[DD-PBE0 on HSE06 geometries] monoclinic HfO₂ in P2₁/c, O–Ti defect pair (Oᵢ–Ti_Hf), charge +1, spin 1/2, about C1 symmetry, nucleus: Hf with 8 O at 2.04 to 2.75 Å, 2.75 Å from the atom with the most spin: integrated spin magnetization in the atom's Voronoi volume = -0.003 electrons
[r2SCAN on HSE06 geometries] 4H-SiC, Be–Al defect pair (BeSi–AlSi), 4H polytype, charge -1, spin 1, on the hexagonal site of Si and the hexagonal site of Si, about C1 symmetry, nucleus: C with 2 Si at 1.84 to 1.85 Å, 1 Be at 1.85 Å and 1 Al at 2.00 Å, 3.2 Å from the atom with the most spin (remark: the ground state is unsure): integrated spin magnetization in the atom's Voronoi volume = 0.393 electrons
[PBEsol on HSE06 geometries] monoclinic ZrO₂ in P2₁/c, Mg–Hf defect pair (MgZr–HfZr), charge -1, spin 1/2, about C1 symmetry, nucleus: Hf with 7 O at 2.05 to 2.23 Å, part of the defect, 2.23 Å from the atom with the most spin (remark: this charge is never the stable one): integrated spin magnetization in the atom's Voronoi volume = -0.011 electrons